Simulation summary

When an In atom (neighbours O at 2.12, 2.15 and 2.17 Å; H at 1.78 Å; nearest metal Ga at 3.34 Å; 1.78 Å from the defect) at an O vacancy holding one H (charge 0; as H on metal; the missing O was bonded to 4 In; nearest metals In at 2.1 Å, In at 2.2 Å, In at 2.6 Å, In at 2.7 Å and Ga at 3.6 Å) in low-density non-crystalline InGaZnO4 (mass density 5.53 g/cm³) is calculated with LAK on r2SCAN geometries (remark: not checked against measurements; a learned potential made the glass; the isotropic part lacks core polarization; this form is never the stable one in HSE06), the isotropic ¹¹⁵In hyperfine coupling is 635 MHz, the principal ¹¹⁵In hyperfine value (smallest in size) is 566 MHz, the principal ¹¹⁵In hyperfine value (middle in size) is 567 MHz and the principal ¹¹⁵In hyperfine value (largest in size) is 773 MHz.
We ran LAK on r2SCAN geometries on an In atom (neighbours O at 2.05, 2.12, 2.18 and 2.19 Å; H at 1.72 Å; nearest metal In at 3.02 Å; 1.72 Å from the defect) at an O vacancy holding one H (charge 0; as H on metal; the missing O was bonded to 3 In and 1 Ga; nearest metals Ga at 1.6 Å, In at 2.3 Å, In at 2.5 Å, In at 3.6 Å and Ga at 3.8 Å) in non-crystalline In–Ga–Zn oxide with [In]:[Ga]:[Zn] = 3:1:1 (remark: not checked against measurements; a learned potential made the glass; it may ionize in a larger cell; the isotropic part lacks core polarization; this form is never the stable one in HSE06) and found that its isotropic ¹¹⁵In hyperfine coupling is -161 MHz, its principal ¹¹⁵In hyperfine value (smallest in size) is -146 MHz, its principal ¹¹⁵In hyperfine value (middle in size) is -166 MHz and its principal ¹¹⁵In hyperfine value (largest in size) is -170 MHz.